First-principles data

[PET-MAD-S 1.6 (machine-learned potential)] Ti2Pt3 in Immm: ΔHf = -0.99 eV atom⁻¹
[HSE] Sr2Pd3AuBi4 in P-4m2: ΔHf = -0.67 eV atom⁻¹
[r²SCAN] cubic TaNbWMo in F-43m, no. 216: ΔHf = -0.11 eV atom⁻¹
[r²SCAN] cubic NbMn3Te4 in P-43m, no. 215: ΔHf = -0.45 eV atom⁻¹
[SevenNet-l3i5 (machine-learned potential)] Rb2TaBr2I4 in I4/mmm: ΔHf = -1.17 eV atom⁻¹
[GGA-PBEsol] tetragonal Sc3Pt2In in P4/mmm, no. 123: ΔHf = -0.97 eV atom⁻¹
[SevenNet-l3i5 (machine-learned potential)] Ru6Rh6CuNi3 in Fmm2: ΔHf = 0.07 eV atom⁻¹
[r²SCAN+rVV10] Hf3S5Se in R3: ΔHf = -1.83 eV atom⁻¹
[GGA-PBEsol] hexagonal La3CuPbS7 in P63, no. 173: ΔHf = -1.49 eV atom⁻¹
[HSE] cubic Rb2SeI6 in Fm-3m, no. 225: ΔHf = -0.79 eV atom⁻¹
[LAK] Sn3P2Se6 in P-3 (remark: doubtful: it includes the strain energy of another functional's geometry): ΔHf = -0.15 eV atom⁻¹
[DFT-LDA] tetragonal Sc3IrZn2 in I4/mmm, no. 139, I4/mmm-type order, 67% pairs of dissimilar atoms (remark: doubtful: it includes the strain energy of another functional's geometry): ΔHf = -0.60 eV atom⁻¹
[PET-OMat-S (machine-learned potential)] orthorhombic Ba2CuPd3Zn4 in C222, no. 21: ΔHf = -0.40 eV atom⁻¹
[r²SCAN] cubic MoCr4Zn in F-43m, no. 216: ΔHf = 0.30 eV atom⁻¹
[vdW-DF3-opt1] orthorhombic CaMgZn2Se4 in Imm2, no. 44 (remark: doubtful: it includes the strain energy of another functional's geometry): ΔHf = -1.05 eV atom⁻¹
[SevenNet-0 (machine-learned potential)] trigonal TiV3In2C2 in P3m1, no. 156: ΔHf = -0.48 eV atom⁻¹
[GGA-PBEsol] ScGaMgO4 in R3m: ΔHf = -2.79 eV atom⁻¹
[rMS-RPBEl] orthorhombic Ag2SbGaTe4 in Aem2, no. 39 (remark: doubtful: it includes the strain energy of another functional's geometry): ΔHf = -0.08 eV atom⁻¹
[GGA-PBEsol] monoclinic Zr4Cu in C2/m, no. 12: ΔHf = -0.04 eV atom⁻¹
[MACE-MPA-0 (machine-learned potential)] monoclinic ScW5 in C2/m, no. 12: ΔHf = 0.10 eV atom⁻¹
[HSE] orthorhombic Co2PtCu in Pmmm, no. 47 (remark: doubtful: it includes the strain energy of another functional's geometry): ΔHf = -0.16 eV atom⁻¹
[DFT-LDA] Ca2MgTe3 in Immm: ΔHf = -1.45 eV atom⁻¹
[HSE] hexagonal Nb4Ni3 in P6/mmm, no. 191: ΔHf = -0.11 eV atom⁻¹
[HSE] monoclinic Pd4Au2Ag3 in C2/m, no. 12: ΔHf = -0.14 eV atom⁻¹